DFT results

TeOSe (space group P21/m, monoclinic) by rVV10 => average volume per atom 21.2 Å³/atom